Calculated properties

Task: estimate the HSE06 on r2SCAN geometries result for a Zn atom (bonded to 4 O; to 5 O without the defect; 2.47 Å from the defect) at an O vacancy (charge +2; the missing O was bonded to 2 In, 1 Ga and 1 Zn; nearest metals In at 2.3 Å, Zn at 2.5 Å, In at 3.0 Å, Ga at 3.3 Å and Ga at 3.4 Å) in InGaZnO4 quenched into the amorphous state at 270 K ps⁻¹ (remark: such values missed their lab check; a learned potential made the glass; includes a lasting rearrangement of the glass).
Answer: quadrupole coupling C_Q of ⁶⁷Zn -20.9 MHz

Q: What does HSE06 on r2SCAN geometries give for a Zn atom (bonded to 4 O; 3.88 Å from the defect) at an O vacancy (charge 0; the missing O was bonded to 4 Zn; nearest metals Zn at 1.4 Å, Zn at 1.7 Å, Zn at 2.1 Å, Zn at 2.5 Å and Zn at 3.6 Å) in non-crystalline In-Zn oxide of metal composition In:Zn = 1:5 (remark: such values missed their lab check; a learned potential made the glass; the sign means little, as η is near 1)?
A: The quadrupole coupling C_Q of ⁶⁷Zn is -8.7 MHz.

Task: estimate the LAK on r2SCAN geometries result for a Zn atom (bonded to 4 O; 2.74 Å from the defect) at an O vacancy (charge +2; the missing O was bonded to 3 Ga; nearest metals Ga at 1.9 Å, Ga at 1.9 Å, Ga at 2.4 Å, Zn at 2.7 Å and Zn at 3.1 Å) in amorphous phase of In-Ga-Zn-O with 1:3:2 cation stoichiometry (remark: such values missed their lab check; a learned potential made the glass).
Answer: quadrupole coupling C_Q of ⁶⁷Zn -22.5 MHz

Task: estimate the DFT (r2SCAN) result for a Zn atom (bonded to 3 O; to 4 O without the defect; 3.50 Å from the defect) at an O vacancy holding one H (charge -1; as H on metal; the missing O was bonded to 2 In and 1 Ga; nearest metals Ga at 1.5 Å, In at 1.7 Å, In at 2.3 Å, Ga at 3.8 Å and In at 3.9 Å) in amorphous phase of In-Ga-Zn-O with 2:1:1 cation stoichiometry (remark: such values missed their lab check; a learned potential made the glass; metals trap two of the electrons, and in HSE06 such forms are almost never as stable as charge +1).
Answer: quadrupole coupling C_Q of ⁶⁷Zn 48.2 MHz and field-gradient asymmetry η 0.74

Task: estimate the LAK on r2SCAN geometries result for a Zn atom (bonded to 3 O; to 4 O without the defect; 1.49 Å from the defect) at an O vacancy (charge 0; the missing O was bonded to 1 In, 1 Ga and 2 Zn; nearest metals Zn at 1.5 Å, Ga at 1.7 Å, In at 1.9 Å, Zn at 2.6 Å and Zn at 3.6 Å) in amorphous phase of In-Ga-Zn-O with 2:1:2 cation stoichiometry (remark: such values missed their lab check; a learned potential made the glass; the sign means little, as η is near 1).
Answer: quadrupole coupling C_Q of ⁶⁷Zn 8.2 MHz

Q: What does DFT (r2SCAN) give for a Zn atom (neighbours O at 1.90, 1.93, 1.94 and 2.05 Å; nearest metal Zn at 2.81 Å; 3.14 Å from the defect) at interstitial H (charge +1; as a hydroxyl; nearest metals Zn at 2.3 Å, Zn at 2.5 Å, In at 2.7 Å, Zn at 2.7 Å and In at 2.9 Å) in non-crystalline In-Zn oxide of metal composition In:Zn = 1:1 (remark: such values missed their lab check; a learned potential made the glass; includes a lasting rearrangement of the glass)?
A: The quadrupole coupling C_Q of ⁶⁷Zn is 26.8 MHz and the field-gradient asymmetry η is 0.58.

Q: What does LAK on r2SCAN geometries give for a Zn atom (bonded to 4 O at 1.90 to 2.05 Å) in amorphous phase of In-Ga-Zn-O with 4:2:3 cation stoichiometry (quenched structure 1, no defects) (remark: such values missed their lab check; a learned potential made the glass)?
A: The quadrupole coupling C_Q of ⁶⁷Zn is 23.3 MHz.

Task: estimate the DFT (r2SCAN) result for a Zn atom (bonded to 3 O and 1 H; to 4 O without the defect; 1.73 Å from the defect) at an O vacancy holding one H (charge -1; as H on metal; the missing O was bonded to 3 In and 1 Zn; nearest metals In at 1.7 Å, Zn at 2.0 Å, Zn at 2.2 Å, Zn at 2.7 Å and Zn at 3.0 Å) in amorphous In-Zn oxide (In:Zn = 1:3) (remark: such values missed their lab check; a learned potential made the glass; it may ionize in a larger cell; metals trap two of the electrons, and in HSE06 such forms are almost never as stable as charge +1).
Answer: quadrupole coupling C_Q of ⁶⁷Zn 14.0 MHz and field-gradient asymmetry η 0.83

Q: What does LAK on r2SCAN geometries give for a Zn atom (bonded to 4 O; 2.71 Å from the defect) at an O vacancy holding one H (charge +1; as H on metal; the missing O was bonded to 4 Zn; nearest metals Zn at 1.8 Å, Zn at 1.9 Å, Zn at 1.9 Å, Zn at 2.7 Å and Ga at 3.8 Å) in amorphous Ga-Zn oxide (Ga:Zn = 1:5) (remark: such values missed their lab check; a learned potential made the glass)?
A: The quadrupole coupling C_Q of ⁶⁷Zn is 35.3 MHz.

Q: What does HSE06 on r2SCAN geometries give for a Zn atom (bonded to 4 O; 2.70 Å from the defect) at an O vacancy (charge 0; the missing O was bonded to 2 Ga and 1 Zn; nearest metals Ga at 1.5 Å, Ga at 1.6 Å, Zn at 2.0 Å, Zn at 2.7 Å and Zn at 3.6 Å) in amorphous Ga-Zn oxide (Ga:Zn = 1:2) (remark: such values missed their lab check; a learned potential made the glass)?
A: The quadrupole coupling C_Q of ⁶⁷Zn is 21.6 MHz.

Q: What does LAK on r2SCAN geometries give for a Zn atom (bonded to 4 O; 2.51 Å from the defect) at interstitial H (charge -1; as a hydroxyl; nearest metals Zn at 2.5 Å, Zn at 2.6 Å, In at 2.7 Å, Ga at 3.0 Å and Zn at 3.0 Å) in amorphous phase of In-Ga-Zn-O with 1:3:6 cation stoichiometry (remark: such values missed their lab check; a learned potential made the glass; it may ionize in a larger cell; metals trap two of the electrons, and in HSE06 such forms are almost never as stable as charge +1; includes a lasting rearrangement of the glass)?
A: The quadrupole coupling C_Q of ⁶⁷Zn is 26.4 MHz.

Task: estimate the DFT (r2SCAN) result for a Zn atom (bonded to 3 O; to 4 O without the defect; 1.53 Å from the defect) at an O vacancy (charge 0; the missing O was bonded to 1 In, 1 Ga and 1 Zn; nearest metals Zn at 1.5 Å, Ga at 1.7 Å, In at 2.7 Å, Zn at 3.2 Å and Zn at 3.4 Å) in amorphous phase of In-Ga-Zn-O with 5:1:6 cation stoichiometry (remark: such values missed their lab check; a learned potential made the glass; it may ionize in a larger cell).
Answer: quadrupole coupling C_Q of ⁶⁷Zn 19.6 MHz and field-gradient asymmetry η 0.28

Q: What does DFT (r2SCAN) give for a Zn atom (bonded to 4 O; 3.97 Å from the defect) at interstitial H (charge -1; as H on metal; nearest metals Zn at 1.5 Å, In at 2.0 Å, In at 3.3 Å, Zn at 3.6 Å and In at 3.7 Å) in amorphous phase of In-Ga-Zn-O with 1:1:2 cation stoichiometry (remark: such values missed their lab check; a learned potential made the glass; usually not the lowest form at this charge; includes a lasting rearrangement of the glass)?
A: The quadrupole coupling C_Q of ⁶⁷Zn is -23.7 MHz and the field-gradient asymmetry η is 0.28.

Task: estimate the HSE06 on r2SCAN geometries result for a Zn atom (bonded to 4 O; 3.68 Å from the defect) at an O vacancy holding two H (charge +2; as one H on metal and a hydroxyl; the missing O was bonded to 1 Ga and 2 Zn; nearest metals Ga at 1.8 Å, Zn at 1.9 Å, Zn at 2.9 Å, Ga at 3.3 Å and Zn at 3.4 Å) in amorphous phase of In-Ga-Zn-O with 1:1:4 cation stoichiometry (remark: such values missed their lab check; a learned potential made the glass).
Answer: quadrupole coupling C_Q of ⁶⁷Zn 13.8 MHz